r2SCAN+rVV10 gives amorphous In41Si24Sn23Mg12 oxide (remark: a learned potential made the glass) a cv (harmonic, 500 K) of 0.524 kJ/(kg K) and a cv (harmonic, 600 K) of 0.544 kJ/(kg K).